Simulation summary

When the band of the Si-O stretch of OH bonded to Si (mixed with the motion of the slab's own bonds; the lower in wavenumber of 2 such; one mode per cell) at the reacting site before the step O-H* + O-HfI3* → (O)2HfI2* + HI (earlier: HfI4 binds at O-H and loses I as HI) on amorphous SiO$_{2}$ slab bearing 4.1 OH per square nanometer of surface (A$_{cell}$ = 1.5 nm²) is calculated with PBEsol (remark: such values missed their lab check in r2SCAN+rVV10; one small patch, and a learned potential made the glass), the ω$_{harm}$ is 965 cm^-1.